Computed values

According to HSE03, orthorhombic MgScTiCSn in Pmmm (+1.5% uniaxial deformation along [010]) has a volume of 16.9 Å^3/atom.

According to SG4, δ-HfN (applied [110]–[001] shear of +5.4%) (remark: doubtful) has a strain energy E_s of 11.80 meV per atom.

According to r²SCAN, cubic Sr3PBr3 in Pm-3m has an E_f of -2.17 eV per atom.

At the MACE-MPA-0 (machine-learned potential) level, AgGa2AsS2 in I-4m2 (at 1 GPa) (remark: without LO-TO splitting) shows a highest optical phonon frequency at Γ of 315 cm^-1.